First-principles data

According to r²SCAN on HSE06 geometries, a nearest-neighbor Sc_{Hf}–W_{Hf} pair in monoclinic hafnium oxide (P21/c, monoclinic) (charge +2, spin 1/2, about C1 symmetry, nucleus: W with 7 O at 1.85 to 2.25 Å, part of the defect, 3.66 Å from the atom with the most spin) (remark: transition-metal guests' couplings missed their lab check; the isotropic part lacks core polarization; in a test radical the isotropic part was over 25% off the all-electron value) has a ¹⁸³W anisotropic HFCC (A∥ − A_iso)/2 of 0.15 MHz.